Simulation summary

With DFT (r2SCAN), we obtain for Se on Rh's site at the coherent twin boundary on (111) in Rh (space group Fm-3m) a Bader charge on Se at the site closest to the fault plane of -0.12 e, a d_NN(Se), site closest to fault plane of 2.71 angstrom, a Bader charge on Se in the bulk-like region far from the fault of -0.12 e, a nearest-neighbor distance of Se far from the fault of 2.705 angstrom and a relaxation volume at a bulk-like site far from the fault plane of 2.6 Å3.
Calculations on substitutional Se on the Si site at a stacking fault on the (001) plane in titanium disilicide (space group Fddd) (R = 1/4[110], b < a < c setting) with DFT (r2SCAN) yield a Bader charge on Se at the site closest to the fault plane of -1.00 e, a d_NN(Se), site closest to fault plane of 2.545 angstrom, a Bader charge on Se in the bulk-like region far from the fault of -1.00 e, a nearest-neighbor distance of Se far from the fault of 2.53 angstrom and a relaxation volume at a bulk-like site far from the fault plane of 3.0 Å3.
With DFT (r2SCAN), we obtain for Se_Te at the (111) CTB in zinc telluride (space group F-43m) (rotation twin, q = 0) a Bader charge on Se at the site closest to the fault plane of -0.84 e, a d_NN(Se), site closest to fault plane of 2.507 angstrom, a Bader charge on Se in the bulk-like region far from the fault of -0.83 e, a nearest-neighbor distance of Se far from the fault of 2.506 angstrom and a relaxation volume at a bulk-like site far from the fault plane of -12.5 Å3.
Calculations on a vacancy of Se next to a vacancy of W in 2H-WSe2 (space group P63/mmc) (2H polytype, at the measured lattice, charge 0, atom: Se with 2 W at 2.49 to 2.50 Å and 1 Se at 3.14 Å, 2.6 Å from the defect) with DFT (r2SCAN) yield a QTAIM atomic charge of Se in the ground state of -0.50 e and a shift in the QTAIM atomic charge of Se from its value in the defect-free crystal of 0.04 e.
Calculations on Se_O at the inversion domain boundary with the IDB* structure on the (10-10) plane in zinc monoxide (space group P6₃mc) (q = 0) with DFT (r2SCAN) yield a Bader charge on Se at the site closest to the fault plane of -0.91 e, a d_NN(Se), site closest to fault plane of 2.321 angstrom, a Bader charge on Se in the bulk-like region far from the fault of -0.88 e, a nearest-neighbor distance of Se far from the fault of 2.327 angstrom and a relaxation volume at a bulk-like site far from the fault plane of 15.4 Å3.